DFT results

At the r2SCAN level, Te-site As (As_Te) (next to 2 Mg and 2 Zn) in MgZn₃S₂Te₂ [No. 6] (25% As) shows a unit-cell parameter a of 6.653 angstrom, a unit cell dimension b of 3.915 angstrom, a unit cell dimension c of 7.322 angstrom, an average distance from the dopant site to its 4 nearest neighbors of 2.481 angstrom and a volume change per atom of -3.608 %. According to AM05, Bi-site Se (Se_Bi) in RbMgBi [No. 129] (1 in 8) has a substitution energy E_sub of -0.83 eV.